First-principles data

1. glassy InGaZnO4, reaction Ga-O + H2 → Ga-H + H-O of one molecule with one Ga-O bond, at one 2.13 Å bond picked for a low transition state, with the attacked Ga bonded to 5 O, and the leaving O to 2 Zn, 1 In and 1 Ga at angles of 93°, 121° and 129° to the bond: rev-vdW-DF2 on r²SCAN+rVV10 geometries (remark: the same calculation in r2SCAN+rVV10 missed its lab check on reaction energies; a learned potential made the glass; the search is unsure in glasses with a metal; reducing the cations instead may be far more favourable) net reaction energy E_rxn (reference: molecule in vacuum and empty glass matrix, negative values favorable) 0.79 eV
2. a shorted capacitor of polar (Pca21) Hf0.5Zr0.5O2 (001) between Ir(110) electrodes, 8 cation planes thick, ordered alloy, fcc Ir strained to fit the film, abrupt single-domain model, polarization counted from cubic fluorite, planes counted from the interface that the polarization points away from: r²SCAN+rVV10 (remark: not checked against measurements) cation–anion polar displacement along the film normal in cation plane 2 0.30 Å, cation–anion polar displacement along the film normal in cation plane 3 0.31 Å, cation–anion polar displacement along the film normal in cation plane 4 0.31 Å, cation–anion polar displacement along the film normal in cation plane 5 0.31 Å, cation–anion polar displacement along the film normal in cation plane 6 0.32 Å, cation–anion polar displacement along the film normal in cation plane 7 0.33 Å
3. AlCl2 on Al/Sc-terminated Al3Sc(111): optB88-vdW//rev-vdW-DF2 (remark: the same calculation in rev-vdW-DF2 missed its lab check) E_f [reference phases: Al(s), HCl(g), H2(g)] -3.52 eV
4. amorphous Ga-Zn oxide (Ga:Zn = 1:1), Zn atom (neighbours O at 1.88, 1.97 and 2.03 Å; nearest metal Ga at 2.74 Å; 1.54 Å from the defect) at an O vacancy (charge +1; the missing O was bonded to 2 Ga and 1 Zn; nearest metals Zn at 1.5 Å, Ga at 1.8 Å, Ga at 3.0 Å, Ga at 3.1 Å and Ga at 3.3 Å): LAK on r²SCAN geometries (remark: a learned potential made the glass; this form is never the stable one in HSE06) s-like net spin within the atom's PAW radius 0.036 electrons, on-site p spin magnetisation within the PAW radius 0.039 electrons, d contribution to the atomic spin moment inside the PAW sphere 0.012 electrons
5. one W atom on free-standing monolayer 1T-HfS2 with one S vacancy in the upper face: rev-vdW-DF2 on r²SCAN+rVV10 geometries (remark: the same calculation in r2SCAN+rVV10 missed its lab check) binding energy at the global-minimum site with respect to the free atom, positive if bound 5.37 eV, saddle-point energy for permeation relative to the free atom -3.25 eV, most favorable site energy, adatom on the perfect sheet as reference -0.20 eV, transition-state energy for passing through the sheet, relative to an adatom on the pristine sheet 1.92 eV
6. cubic CoSi2 (Fm-3m), fluorite-type structure, in shear on (111) along [-1-12], other stresses relaxed: RPBE (remark: the same calculation in r2SCAN missed its lab check; in r2SCAN an instability sets in before the peak) τ_ideal (true shear stress, first peak) 16.5 GPa
7. dried amorphous SiO2, with strained, exposed Si and 1.4 free OH per nm², C atom (in C2H4; bonded to 2 H and C, and to O of the surface) of reacted C2H4 (inserted into a surface Si-O bond), coverage 0.69 per nm²: PBEsol ΔSCF on r²SCAN+rVV10 geometries (remark: not checked against measurements; one small patch, and a learned potential made the glass; the surface is metastable, as it has a lower form; other products may be lower) C 1s XPS chemical shift referenced to the C atom bonded to C and 2 H in the free C2H4 molecule 1.42 eV
8. amorphous indium zinc oxide with an atomic In:Zn ratio of 1:3, Zn atom (bonded to 5 O at 1.94 to 2.22 Å), defect-free, quenched sample 2: r2SCAN meta-GGA (remark: such values missed their lab check; a learned potential made the glass) ⁶⁷Zn quadrupole coupling C_Q (eQV_zz/h) -10.6 MHz, asymmetry parameter η of the electric field gradient tensor 0.48